According to MACE-MPA-0 (machine-learned potential), a neutral vacancy on the Se sublattice (V_Se) in Hg4SSe2Te (No. 121) (32-atom cell, μ_i = μ_i(pure element)) has a defect formation enthalpy ΔH_f of 1.14 eV. According to HSE06+D3(BJ), a Br dopant on a Se site (Br_Se) in Hf2S5SeSn (No. 156) (1/4 substitution) has a computed max. energy gap near E_F of 1.359 eV and a computed energy of the lowest unoccupied state relative to the highest occupied state of 0.000 eV. At the PET-OMat-S (machine-learned potential) level, Mo4NbW2 (No. 69) shows a Hill-averaged shear modulus G_H of 107.6 GPa, a Hill Young's modulus E_H of 282.2 GPa, a Poisson's ratio (Hill) of 0.311, an isotropic aggregate V_P of 5.641 km/s, a S-wave velocity of the polycrystalline material of 2.952 km/s and an elastic Debye temperature θ_D of 388.3 K. According to r²SCAN, the (0001) surface of InMg2Ru (No. 194) (thickness t = 12.5 Å) has a density of states N(E) averaged over approximately E_F ± 0.2 eV of 0.672 states/eV per atom. At the mBEEF level, MgCd3STe3 (P3m1) shows a hole conductivity effective mass (directional harmonic mean) of 0.315 mₑ. At the HISS level, Sn substituting for In (next to 1 As and 5 Sb) in In7As3Sb4 (C2/m) (1 in 21) (remark: doubtful: the cells may differ in a second way, such as a distortion that only some of them made, so their differences needn't come from the stated change) shows a density of states N(E) averaged over approximately E_F ± 0.4 eV of 0.338 states/eV per atom. At the r2SCAN+SOC level, Rb substituting for Cs in Cs2NaWF6 (Fm-3m) (1 in 6) (remark: doubtful: the average over energy may be far from the value at the Fermi level itself, and can even change the other way) shows a density of states N(E) averaged over approximately E_F ± 0.4 eV of 0.625 states/eV per atom. According to HSE06, a neutral vacancy on the N sublattice (V_N) (next to 3 Mg and 3 Nb) in Mg4N8Nb3Zr (No. 166) (32-atom cell, μ_i = μ_i(pure element)) (remark: doubtful: it includes the strain energy of another functional's geometry) has a defect formation enthalpy ΔH_f of 2.70 eV. According to PBEsol, Fe substituting for Ni in Ni3Si (P63/mmc) (1 in 18) has a ΔE_sub of 0.52 eV. At the LDA level, a sheet of ZrSnS4 (Pmc21) (1 layer) shows an electron affinity (EA) of 6.52 eV. According to PBEsol, a H dopant on a N site (H_N) (site 1 of 2) in CN2Ta3 (No. 187) (1/16 substitution) has a density of states N(E) averaged over approximately E_F ± 0.4 eV of 0.355 states/eV per atom. According to PET-OMat-S (machine-learned potential), Ge3Si (No. 122) has a cell volume per atom of 22.9 A^3/atom. According to r²SCAN, the (001) surface of Pd2Ni (I4/mmm) (10.9 Å film) has a work function Φ of 4.89 eV. According to HSE12s+SOC, the (100) surface of Ga2HfPd (No. 62) (thickness t = 9.8 Å) has a work function Φ of 4.23 eV. At the PBEsol level, Ni2P3V4 (No. 38) shows a formation energy per atom of -0.86 eV/atom. According to PBEsol, the (110) surface of PdTi5 (No. 123) (thickness t = 6.1 Å) has a density of states N(E) averaged over approximately E_F ± 0.2 eV of 1.430 states/eV per atom. At the optB86b-vdW level, K3NaO2 (No. 164) (remark: doubtful) shows a hole conductivity effective mass (directional harmonic mean) of 4.870 mₑ. At the r²SCAN level, a neutral Al vacancy (site 2 of 3) in TiRu6Al5 (I4/mmm) (24-atom cell) (remark: doubtful) shows a density of states N(E) averaged over approximately E_F ± 0.4 eV of 0.804 states/eV per atom. At the PBEsol level, Co3PtNi2 (I41/amd) (remark: without LO-TO splitting) shows a highest phonon wavenumber at q = 0 (without LO–TO splitting) of 274 1/cm. According to PET-OMAD-S (machine-learned potential), a neutral vacancy on the Sn sublattice (V_Sn) (site 2 of 2) in Se8Sn3Ta (No. 164) (36-atom cell, μ_i = μ_i(pure element)) (remark: doubtful: it includes the strain energy of another functional's geometry) has a defect formation enthalpy ΔH_f of 4.86 eV. At the HISS level, the (11-20) surface of CoGa4LaRh2 (No. 166) (thickness t = 10.4 Å) shows a work function Φ of 4.09 eV. According to PBEsol+DMFT, SmRh2Ge2 (I4/mmm) has a maximum long-time d-shell magnetic moment in the paramagnetic phase of 0.000 Bohr magnetons, an instantaneous d-shell moment (maximum over sites) of 1.197 Bohr magnetons and a quasiparticle mass enhancement of 1.052. According to PBEsol, Ge2Lu2O7 (No. 12) has a conduction-band effective mass of 0.40 mₑ. At the r2SCAN+D3(BJ)-ATM level, an As dopant on a Te site (As_Te) (site 1 of 4) in Cd10SSe5Te4 (No. 1) (1/8 substitution) (remark: doubtful: it includes the strain energy of another functional's geometry) shows a ΔE_sub of 1.42 eV. At the PBEsol level, the (0001) surface of Co3Al4 (R-3m) (19.2 Å film) shows a work function Φ of 4.50 eV. At the LDA level, the (110) surface of AuAgIn (I4mm) (6.7 Å film) shows a work function Φ of 4.45 eV. At the WC level, the (10-10) surface of SrAu2In (P63/mmc) (12.4 Å film) shows a work function Φ of 2.96 eV. According to PBEsol, GeO6Pb2Si (No. 225) has a hole conductivity effective mass (directional harmonic mean) of 0.471 mₑ, a Hill-averaged shear modulus G_H of 120.9 GPa, a Hill Young's modulus E_H of 301.9 GPa, a highest Gamma-point phonon wavenumber of the calculated cell of 745.4 1/cm, a mixing energy relative to PbSiO3 and PbGeO3 in the Pm-3m structure of -7.025 meV/atom and a Poisson's ratio (Hill) of 0.248. At the r²SCAN level, the (110) surface of beta-As2Co2O7 (No. 12) (thickness t = 9.9 Å) shows a maximum site-projected spin moment of 2.671 Bohr magnetons. According to HSE06, a (001)-oriented slab of Ni4Pt5 (~8 Å slab cut parallel to {210} of the cubic parent structure, with Ir occupying the outermost Ni sites) has a net magnetization of 0.64 μ_B/atom. According to PBEsol, Bi2Hg (No. 164) (remark: doubtful: it relaxed to a cell whose proportions differ from the given one's by over 8%) has a density of states N(E) averaged over approximately E_F ± 0.2 eV of 0.362 states/eV per atom and an average Fermi velocity of 7.577 10⁵ m/s. According to RPA@r2SCAN, O3TiV (No. 161) (remark: not the ground state) has a mixing energy relative to V2O3 and Ti2O3 in the R-3c structure of -25.18 meV/atom.